First-principles data

Compound, Case, Functional, Remark, Mean reaction energy (from zero up to this coverage) [eV]
"amorphous HfO₂ with an initial OH coverage of 6.7 nm⁻², after substitution of 0.8 OH/nm² by Cl", "reaction OH(surface) + HCl(g) → Cl(surface) + H2O(g), 1.20 nm² cell", RPBE//r2SCAN+rVV10, not checked against measurements; one patch of a glass that a learned potential made, -0.64
"Ru(101̄0) slab, initially bare, with O surface coverage of 2.2 atoms per square nanometre", "reaction O(g) → O(surface), 0.92 nm² cell", rev-vdW-DF2//r2SCAN+rVV10, r2SCAN+rVV10 missed its lab check; r2SCAN+rVV10's magnetism here may be an artefact, -5.97
"rearranged form of amorphous SiO2 with F, after replacing 0.7 O per nm² by 2 F each", "reaction O(surface) + F2(g) → 2 F(surface) + 1/2 O2(g), 1.45 nm² cell", rev-vdW-DF2//r2SCAN+rVV10, not checked against measurements; one patch of a glass that a learned potential made, -4.24
"Cu(110) slab, initially bare, with N surface coverage of 2.8 atoms per square nanometre", "reaction N(g) → N(surface), 0.72 nm² cell", r2SCAN+rVV10, this method missed its lab check, -4.19